Calculated properties

revTPSS predicts that Ge3N4 (I-43d) has a volume of 12 A^3/atom.
PET-OMat-S (machine-learned potential) predicts that ordered GaTe₀.₅S₀.₅ (Fmmm) (P = 4 GPa) has a volume of 23 A^3/atom.
PET-MAD-S 1.6+D3(BJ) (machine-learned potential) predicts that ordered GaP₀.₄As₀.₄Sb₀.₂ (R3m) (-1.6% (10-10) biaxial strain) has a volume of 22 A^3/atom.
BLYP gives C1 N2 Ta6 (P312) (+0.8% (10-10) biaxial strain) a volume of 14 A^3/atom.
MACE-MPA-0 (machine-learned potential) predicts that Na4 O3 Sn1 (Cc) has a volume of 17 A^3/atom.
DFT (PBEsol) predicts that Al2 Co1 Ru1 (P4/mmm) (ε_[110] = +1%, uniaxial) has a volume of 12 A^3/atom.
DFT-LDA predicts that S4 Sn1 Zr1 (P2/m) (ε_[001] = +1%, uniaxial) has a volume of 21 A^3/atom.
DFT (PBE) gives O2 Pb1 Sn1 Te1 (I4mm) a volume of 21 A^3/atom.